First-principles data

Task: estimate the DFT (r2SCAN) result for a Ga atom (bonded to 4 O; 2.84 Å from the defect) at an O vacancy (charge 0; the missing O was bonded to 1 In, 1 Ga and 1 Zn; nearest metals Ga at 1.5 Å, Zn at 1.7 Å, In at 2.1 Å, Ga at 2.8 Å and Ga at 3.3 Å) in a-InGaZnO4 (low density, 5.53 g/cc) (remark: such values missed their lab check; a learned potential made the glass).
Answer: ⁷¹Ga QCC (C_Q) 15.2 MHz and electric field gradient asymmetry parameter 0.61